With PET-MAD-S 1.6 (machine-learned potential), we obtain for ZrNb3C2P2 (P3m1) (on the lattice of TiNb3C2P2) a lowest optical phonon at the zone centre (negative if imaginary) of 123.2 cm⁻¹. With r²SCAN, we obtain for Ba2Ag2SeTeCl2 (P4mm) an energy of formation of -1.7 eV/atom.